DFT results

Ta2S3, (110) film, about 11 Å thick, with Nb for the outermost Ta by DFT-PBEsol -> ionization energy 3.04 eV